Computed values

Ga8As7P (space group F-43m, No. 216) by HSE => computed E_gap 1.43 eV
La4SbTe2 (space group I-42d) by r²SCAN+rVV10 => computed E_gap 0.00 eV
DyICl2 (space group Cmcm) by HSE (remark: 4f levels left out) => computed E_gap 3.45 eV
ZnIn2GeN4 (space group Pc, No. 7) by HSE => computed E_gap 1.63 eV
Ba2InGaO5 (space group Imma) by r²SCAN => computed E_gap 2.11 eV
Rb2Zn3SiP4 (space group Ibam, No. 72) by r²SCAN+rVV10 => computed E_gap 1.09 eV
Pb2B2O5 (space group P21/c, No. 14) by DD-RSH-CAM with spin-orbit coupling => computed E_gap 5.06 eV
Zn4TeSe3 (space group I-42m, No. 121) by HSE => computed E_gap 2.30 eV